## Ru4NiAl5 [P4/mmm], Ni-site Fe (Fe_Ni), 1 in 4
DFT (r2SCAN) results
lattice constant a: 2.992 Å
lattice constant c: 14.58 Å
mean distance from the doped site to its 14 nearest neighbours: 2.728 Å
change in volume per atom: 0.429 %

## IrPd3Ge2Si2 [Pm], Ge-site Sn (Sn_Ge) (site 1 of 2), 1 in 8
PET-OMat-S (machine-learned potential) results
substitution energy: 0.32 eV

## GdH2O2Cl [P21/m], Gd-site Zr (Zr_Gd), 1 in 4
DFT-PBEsol results
substitution energy: 2.26 eV

## V12Ga3Sn [Pmmm], neutral vanadium antisite on the Ga site (site 2 of 2), 32-atom cell, from the pure elements
SevenNet-0 (machine-learned potential) results
formation energy: 0.68 eV

## Ru2O5 [C2/m], neutral O vacancy (site 2 of 3), 28-atom cell, O-rich
GAM results
remark: doubtful: it includes the strain energy of another functional's geometry
formation energy: 1.72 eV

## Hf6N5 [C2/m], (110) face, 9.1 Å film
DFT (r2SCAN) results
density of states within about 0.2 eV of the Fermi level: 0.411 states/eV per atom

## VB3 [C2/m]
MACE-MPA-0 (machine-learned potential) results
volume: 7.9 Å³ per atom

## VRuGa [I4mm], vanadium-site Mn (Mn_V), 1 in 9
MACE-MPA-0 (machine-learned potential) results
substitution energy: 0.18 eV

## TaSn2 [P6222], (0001) surface, 7.4 Å film
DFT-PBEsol results
work function: 4.26 eV

## Mn3Ga2Al2 [C2/m], (100) face, 12.1 Å film
DFT (LDA) results
work function: 4.62 eV

## La3RuIn [P63/mmc], (10-10) face, 19.5 Å film
DFT-PBEsol results
density of states within about 0.2 eV of the Fermi level: 0.805 states/eV per atom

## V2CrS4Se2 [P3m1], Se-site P (P_Se) (site 2 of 2), 1 in 8
r2SCAN+rVV10 results
remark: doubtful: the cells may be in different spin or electronic states, so their differences needn't come from the stated change
lattice constant a: 3.196 Å
lattice constant c: 19.06 Å
mean distance from the doped site to its 3 nearest neighbours: 2.317 Å
change in volume per atom: 0.717 %

## Ta3Cr8Ga [P3m1], neutral Ta vacancy (V_Ta) (next to 12 Cr, 3 Ga and 1 Ta), 36-atom cell
DFT (r2SCAN) results
density of states within about 0.4 eV of the Fermi level: 0.865 states/eV per atom

## NbPt [Pmma], (100) face, 4.6 Å film
hybrid DFT (HSE06) results
density of states within about 0.2 eV of the Fermi level: 0.979 states/eV per atom

## Sc2IrAl [Fm-3m], neutral Sc vacancy (V_Sc), 32-atom cell, from the pure elements
hybrid DFT (HSE06) results
remark: doubtful: it includes the strain energy of another functional's geometry
formation energy: 1.13 eV

## ordered CdAs0.75P1.25 [P1]
DFT (r2SCAN) results
formation energy: -0.16 eV per atom